{"compound": "Cs₄FeO₃", "space_group": "P-1", "system": "at 300 K", "method": "r2SCAN+U+rVV10", "lattice thermal conductivity along the a axis within a single 100 nm grain [W/(m·K)]": 0.59, "intragrain lattice thermal conductivity along b for a grain size of 100 nm [W/(m·K)]": 0.58, "lattice contribution to the thermal conductivity along c within one grain of size 100 nm [W/(m·K)]": 0.50}
{"compound": "BaSn₂Sr₃", "space_group": "Pmc2₁", "system": "at 600 K", "method": "DFT-r2SCAN", "lattice thermal conductivity along the a axis within a single 100 nm grain [W/(m·K)]": 0.44, "intragrain lattice thermal conductivity along b for a grain size of 100 nm [W/(m·K)]": 0.46, "lattice contribution to the thermal conductivity along c within one grain of size 100 nm [W/(m·K)]": 0.43}
{"compound": "CrLiS₄Sn", "space_group": "Imma", "system": "at 300 K", "method": "DFT-r2SCAN", "lattice thermal conductivity along the a axis within a single 100 nm grain [W/(m·K)]": 5.5, "intragrain lattice thermal conductivity along b for a grain size of 100 nm [W/(m·K)]": 5.2, "lattice contribution to the thermal conductivity along c within one grain of size 100 nm [W/(m·K)]": 4.3}
{"compound": "LiO₈U₃", "space_group": "Amm2", "system": "at 600 K", "method": "r2SCAN+U", "lattice thermal conductivity along the a axis within a single 100 nm grain [W/(m·K)]": 4.2, "intragrain lattice thermal conductivity along b for a grain size of 100 nm [W/(m·K)]": 1.6, "lattice contribution to the thermal conductivity along c within one grain of size 100 nm [W/(m·K)]": 1.9}